First-principles data

DFT (r2SCAN) predicts that an O atom (bonded to 3 Ga; 3.63 Å from the defect) at an O vacancy (charge 0; the missing O was bonded to 1 In, 1 Ga and 2 Zn; nearest metals Zn at 1.7 Å, In at 1.7 Å, Zn at 1.8 Å, Ga at 2.4 Å and Ga at 3.6 Å) in amorphous In-Ga-Zn oxide (In:Ga:Zn = 1:4:1) (remark: not checked against measurements; a learned potential made the glass; with the core hole its sign may differ) has an initial-state contribution to the O 1s binding energy shift from the average over O atoms in the defect-free film of 0.33 eV and an initial-state O 1s core-level shift (CLS) from the same atom's binding energy in the pristine structure of -0.01 eV.

DFT (r2SCAN) gives an O atom (bonded to 2 Ga and 1 Zn; 3.32 Å from the defect) at interstitial H (charge -1; as H on metal; nearest metals Ga at 1.6 Å, Ga at 2.7 Å, Ga at 2.9 Å, Zn at 3.2 Å and Zn at 3.4 Å) in In-Ga-Zn oxide (amorphous, 1:2:1 metal atomic ratio) (remark: not checked against measurements; a learned potential made the glass; usually not the lowest form at this charge; without the cell's charged background, about 0.2 eV higher per unit of positive charge; with the core hole its sign may differ) an initial-state contribution to the O 1s binding energy shift from the average over O atoms in the defect-free film of 0.33 eV and an initial-state O 1s core-level shift (CLS) from the same atom's binding energy in the pristine structure of 0.01 eV.

DFT (r2SCAN) predicts that an O atom (bonded to 2 In and 1 Ga; 2.99 Å from the defect) at an O vacancy (charge +2; the missing O was bonded to 4 In; nearest metals In at 2.3 Å, In at 2.4 Å, In at 2.5 Å, In at 2.8 Å and In at 3.0 Å) in amorphous In-Ga oxide (In:Ga = 2:1) (remark: not checked against measurements; a learned potential made the glass; without the cell's charged background, about 0.2 eV higher per unit of positive charge; with the core hole its sign may differ) has an initial-state contribution to the O 1s binding energy shift from the average over O atoms in the defect-free film of 0.06 eV and an initial-state O 1s core-level shift (CLS) from the same atom's binding energy in the pristine structure of 0.19 eV.

DFT (r2SCAN) gives an O atom (bonded to 2 Ga and 1 Zn; 3.21 Å from the defect) at an O vacancy (charge +2; the missing O was bonded to 2 Ga and 1 Zn; nearest metals Ga at 2.7 Å, Ga at 3.2 Å, Ga at 3.3 Å, Zn at 3.4 Å and Ga at 3.5 Å) in amorphous GaZnO_x (Ga/Zn = 1/1) (remark: not checked against measurements; a learned potential made the glass; includes a lasting rearrangement of the glass; without the cell's charged background, about 0.2 eV higher per unit of positive charge; with the core hole its sign may differ) an initial-state contribution to the O 1s binding energy shift from the average over O atoms in the defect-free film of -0.03 eV and an initial-state O 1s core-level shift (CLS) from the same atom's binding energy in the pristine structure of -0.10 eV.